DFT results

Compound & Functional & log10 of the free electron concentration in cm⁻³ & log10 of the total cation vacancy concentration (free and bound) in cm⁻³ & Supersaturation μ − μ$_{sat}$ of the donor species [eV] \\
\hline
10^19.3 cm⁻³ Si in AlGaN with 33% Al, grown at 1200 °C and Δμ(N) = −1 eV & r2SCAN (Freysoldt) & 19.30 & 15.31 & 0.104 \\